{"formula": "C2H8BrN", "sg": "No. 12", "xc": "HSE06+D3", "volume [Å3/atom]": 10.1}